According to r²SCAN+SOC, SrRh2SiGe (I4mm) has a density of electronic states g(E) within roughly 0.4 eV on either side of the Fermi level of 0.321 states/eV per atom.
At the r²SCAN+D3(BJ) level, the (11-20) facet of InAl2B2As5 (R3m) (film 7.6 angstroms in thickness) shows a VBM depth below vacuum of 5.31 eV.